HSE06 + spin-orbit coupling run on BaIn2Te4 (Cccm), holes finished: Seebeck coefficient at 300 K (doping 1e+18 per cm³) = 495 μV/K, Seebeck coefficient at 300 K (doping 1e+19 per cm³) = 303 μV/K, Seebeck coefficient at 300 K (doping 1e+20 per cm³) = 141 μV/K, Seebeck coefficient at 300 K (doping 1e+21 per cm³) = 40 μV/K
HSE06 + spin-orbit coupling run on InGaSnO5 (P2/m), electrons finished: Seebeck coefficient at 300 K (doping 1e+18 per cm³) = -323 μV/K, Seebeck coefficient at 300 K (doping 1e+19 per cm³) = -143 μV/K, Seebeck coefficient at 300 K (doping 1e+20 per cm³) = -38 μV/K